Computed values

Crystal  Symmetry  Method  Result
Tl2BiP2S7  C2/c  r2SCAN shifted to the HSE06 gap with spin–orbit coupling  long-wavelength index of refraction 2.68; optical permittivity ε_opt 7.17; index of refraction n for 589 nm light 3.02; Δn(λ → ∞) 0.205; birefringence at 589 nm 0.321; photon energy hν at the 1 per micron onset of direct absorption 2.34 eV
trigonal KMgUCl6  P-31c, no. 163  r2SCAN+U shifted to the HSE06 gap  long-wavelength index of refraction 1.67; optical permittivity ε_opt 2.79; index of refraction n for 589 nm light 1.71; Δn(λ → ∞) 0.033; birefringence at 589 nm 0.039; Abbe number (νd) 23